First-principles data

Q: What does harmonic transition-state theory on optB88-vdW//rev-vdW-DF2 give for PF2O(a) → PF2(a) + O(a) on the Mo(110) facet (remark: the same calculation in rev-vdW-DF2 missed its lab check on barriers)?
A: The log10 of the forward rate coefficient in s⁻¹ at 200 °C is 7.6, the log10 of the forward rate coefficient in s⁻¹ at 300 °C is 8.6, the log10 of the forward rate coefficient in s⁻¹ at 400 °C is 9.3 and the log10 of the reverse reaction rate per site in s⁻¹ at unit coverages and 300 °C is 0.8.

Q: What does harmonic transition-state theory on rev-vdW-DF2 give for the reaction RuO(C2H4)F3* → RuOF3* + C2H4* on Ru(0001) (remark: this method missed its lab check on barriers; only an estimate, as no saddle converged; further bonds break past the saddle)?
A: The log10 of the forward rate coefficient in s⁻¹ at 200 °C is 8.5, the log10 of the forward rate coefficient in s⁻¹ at 300 °C is 9.4, the log10 of the forward rate coefficient in s⁻¹ at 400 °C is 9.9 and the log10 of the reverse reaction rate per site in s⁻¹ at unit coverages and 300 °C is 5.3.